Calculated properties

## Si0.5Ge0.5(100)(2×1) surface with one hydrogen atom bonded to each end of every dimer, surface Si atom (bonded to H, Si and Ge, and to F of the adsorbate; level with the adsorbate-free surface's top heavy atom) beside reacted SF4 (split into F3S (on Ge) and F (on Si)), surface concentration Γ = 0.82 nm⁻²
PBEsol ΔSCF on r2SCAN+rVV10 geometries results
remark: its lab check passed, but had no case like this; one random arrangement of the alloy; other products may be lower
core-level Si 2p3/2 binding energy (from the vacuum level of the adsorbate-free surface, calibrated to one measured line): 105.19 eV
core-level Si 2p3/2 binding-energy shift (relative to the substrate's own line): 1.11 eV

## pristine p(2×2)-reconstructed Ge(100) with buckled dimers, Si atom (in C4H12NSi; bonded to 2 H and N, and to Ge of the surface) of the adsorbed product of the step SiH2(NEt2)2 → SiH2(NEt2)* + NEt2*, surface concentration Γ = 0.78 nm⁻²
PBEsol ΔSCF on r2SCAN+rVV10 geometries results
remark: its lab check passed, but had no case like this; the product may have lower forms
core-level Si 2p3/2 binding energy (from the vacuum level of the adsorbate-free surface, calibrated to one measured line): 104.92 eV